[r²SCAN+rVV10 shifted to the HSE06 gap] difluorobenzene (P2₁/c): onset of direct absorption at 1 per μm = 5.13 eV, calculated onset above band gap = 0.13 eV, onset of direct absorption at 10 per μm = 5.26 eV, direct absorption at 589 nm = 0.00 per μm, efficiency of an ideal solar cell 0.5 μm thick by direct absorption = 0.0 %
[r²SCAN shifted to the HSE06 gap] lithium hexafluorotitanate (P4₂/mnm): onset of direct absorption at 1 per μm = 6.96 eV, calculated onset above band gap = 0.17 eV, onset of direct absorption at 10 per μm = 7.19 eV, direct absorption at 589 nm = 0.00 per μm, efficiency of an ideal solar cell 0.5 μm thick by direct absorption = 0.0 %
[r²SCAN+rVV10 shifted to the HSE06 gap] C₁₀H₁₆Br₂N₂O₂S (P1̄): onset of direct absorption at 1 per μm = 4.80 eV, calculated onset above band gap = 0.00 eV, onset of direct absorption at 10 per μm = 4.84 eV, direct absorption at 589 nm = 0.00 per μm, efficiency of an ideal solar cell 0.5 μm thick by direct absorption = 0.0 %
[r²SCAN+rVV10 shifted to the HSE06 gap] Na2HgZnBr6 (R32): onset of direct absorption at 1 per μm = 3.67 eV, calculated onset above band gap = 0.01 eV, onset of direct absorption at 10 per μm = 4.02 eV, direct absorption at 589 nm = 0.00 per μm, efficiency of an ideal solar cell 0.5 μm thick by direct absorption = 0.6 %
[r²SCAN+rVV10 shifted to the HSE06 gap] YBiCl₆ (C2): onset of direct absorption at 1 per μm = 5.09 eV, calculated onset above band gap = 0.03 eV, onset of direct absorption at 10 per μm = 5.13 eV, direct absorption at 589 nm = 0.00 per μm, efficiency of an ideal solar cell 0.5 μm thick by direct absorption = 0.0 %
[r²SCAN+rVV10 shifted to the HSE06 gap] Rb2CaBe2Se4 (C2/m): onset of direct absorption at 1 per μm = 3.75 eV, calculated onset above band gap = 0.44 eV, onset of direct absorption at 10 per μm = 4.51 eV, direct absorption at 589 nm = 0.00 per μm, efficiency of an ideal solar cell 0.5 μm thick by direct absorption = 0.8 %
[r²SCAN shifted to the HSE06 gap] Li2B2S5 (Cmcm): onset of direct absorption at 1 per μm = 3.62 eV, calculated onset above band gap = 0.20 eV, onset of direct absorption at 10 per μm = 4.20 eV, direct absorption at 589 nm = 0.00 per μm, efficiency of an ideal solar cell 0.5 μm thick by direct absorption = 0.8 %
[r²SCAN+rVV10 shifted to the HSE06 gap] K3HoAc2Se6 (C2/m) (remark: 4f levels left out): onset of direct absorption at 1 per μm = 3.46 eV, calculated onset above band gap = 0.35 eV, onset of direct absorption at 10 per μm = 3.64 eV, direct absorption at 589 nm = 0.00 per μm, efficiency of an ideal solar cell 0.5 μm thick by direct absorption = 1.3 %